DFT results

DFT-r2SCAN gives intermetallic LiPt$_{4}$Au$_{2}$Cd (Pmmm, no. 47) (biaxially strained by +2.4% in the (001) plane, cell otherwise fixed) a D(E) averaged from about 0.2 eV below to about 0.2 eV above E$_{F}$ of 0.433 states/eV per atom.